When SbSeCl [P63mc, #186] is calculated with rev-vdW-DF2, the formation energy is -0.6 eV/atom. When In2Te [C2/m, #12] ((001)-plane biaxial strain: -4.5%, cell clamped out of plane) is calculated with HSE06 (remark: doubtful), the energy relative to the unstrained cell is 37.82 meV/atom and the mean in-plane stress, positive in tension is -4.083 GPa. We ran r2SCAN+rVV10 on Ti8Mo2CuNi [I4/mmm, #139] and found that its volume is 15 Å³/atom. When MgCdZn3O5 [R3m] is calculated with BEEF-vdW, the formation energy is -1.6 eV/atom.